crystal, space group, method, remark, volume [Å³/atom]
ordered Mg₀.₅Hg₀.₅Se, "Pna2₁, No. 33", PET-MAD-S 1.6+D3(BJ) (machine-learned potential), -, 27.5
ordered Hf₀.₅Ti₀.₅Br₂.₅I₀.₅, "Cm, No. 8", rVV10, doubtful, 30.9